DFT results

[rev-vdW-DF2//r2SCAN+rVV10] Cl-terminated Si(100)-(2×1) (one Cl per dimer atom), etch step (*Si)2(*SiCl)SnCl + Cl2(g) → (*Si)(*SiCl)SnCl2 + *SiCl (Cl2 breaking the Sn-Si back bond; Sn in place of the reacting Si atom), 1.18 nm² slab model (remark: r2SCAN+rVV10 missed its lab check on barriers; a higher saddle may lie on the way; a lower path may exist): activation barrier (from the adsorbed state) = 0.41 eV, transition-state energy (relative to the separated reactants) = 0.20 eV, reverse barrier = 1.74 eV, overall barrier (largest rise from any state to a later one) = 0.44 eV
[transition-state theory on ωB97M-V//r2SCAN+rVV10] amorphous SiO2 with 4.1 OH per nm², reaction [C5H9O2]* + Ru(EtCp)2 → EtCp* + [C5H9O2]Ru(EtCp) (Ru(EtCp)2 = bis(ethylcyclopentadienyl)ruthenium) at a full inhibitor layer of pivalic acid (bound by tBuCOOH + OH* → C5H9O2* + H2O; 2.8 per nm²), less one molecule per cell,, 1.45 nm² cell, gas at 10 Pa (remark: not checked against measurements; from a constrained structure, not a true saddle; one patch of a glass that a learned potential made; the final products' energy is unknown; the slab has a lower form; with estimated vibrations): log10 of the net rate per site in s⁻¹, ignoring competing reactions (150 °C) = -53.8, log10 of the net rate per site in s⁻¹, ignoring competing reactions (250 °C) = -44.2, log10 of the net rate per site in s⁻¹, ignoring competing reactions (350 °C) = -37.6
[ωB97M-V without VV10//ωB97X-D3(BJ)] gaseous ZnMe2(PH3), name: dimethyl(phosphine)zinc (remark: not checked against measurements): mean static electronic polarizability = 12.6 Å³
[DD-PBE0] peroxide O-O bond arising from self-trapping of holes (net charge +2) in low-density InGaZnO₄ glass (ρ = 5.53 g·cm⁻³), mean of sites at the valence band edge, Fermi level at the conduction band edge, with respect to the perfect film (remark: a learned potential made the glass; not checked against measurements, and a related check on crystals missed): formation energy (charge +2) = 4.54 eV
[ωB97X-D3(BJ)] gaseous Al(tBu)2, name: bis(tert-butyl)aluminium: zero-point energy = 6.595 eV
[ωB97M-V//ωB97X-D3(BJ)] gaseous SiF(NH2), name: amidofluorosilicon (remark: the ion is at best metastable): Si 3p share of the extra electron's orbital in the relaxed anion = 90 %, F 2p share of the extra electron's orbital in the relaxed anion = 5 %, root-mean-square radius of the extra electron's orbital in the relaxed anion = 2.2 Å
[r²SCAN] wurtzite GaN with Sr on 4.17% of the cation sites and Sn on 4.17% of the cation sites, stress-free, one quasi-random Ga44Sr2Sn2N48 cell (remark: not checked against measurements): static permittivity perpendicular to c (at fixed strain) = 10.12, static permittivity along c (at fixed strain) = 11.35
[rev-vdW-DF2] H loss from cyclo[CH(SiH)CHCHCHCH]* to the surface, giving cyclo[CH(Si)CHCHCHCH]* + H*, on Co/Si-terminated CoSi₂(110) (remark: not checked against measurements): reaction energy (each species adsorbed separately) = 0.03 eV
[r²SCAN] orthorhombic CaPdIn₂ (Cmcm), r2SCAN-relaxed structure, a < c < b: mean Fermi velocity = 7.54 ×10⁵ m/s
[a collision-limit estimate on PBE0-D3(BJ)] gas-phase reaction Co(CO)2(NO)(PMe3) → Co(CO)(NO)(PMe3) + CO (remark: not checked against measurements; the functionals disagree widely): log10 of an upper bound on the high-pressure rate constant in s⁻¹ (200 °C) = 1.7, log10 of an upper bound on the high-pressure rate constant in s⁻¹ (300 °C) = 4.7, log10 of an upper bound on the high-pressure rate constant in s⁻¹ (400 °C) = 6.8
[optB88-vdW//rev-vdW-DF2] IrI* -> Ir* + I* on IrAl(110) terminated by both Al and Ir (remark: this method puts whole depositions too far uphill): reaction energy (each species adsorbed separately) = 0.23 eV
[LAK on r2SCAN geometries] amorphous InZnO_x (In/Zn = 1/1), In atom (bonded to 6 O at 2.09 to 2.52 Å), quenched structure 2, no defects (remark: such values missed their lab check, which had only other elements; a learned potential made the glass): quadrupole coupling C_Q of ¹¹⁵In = -223 MHz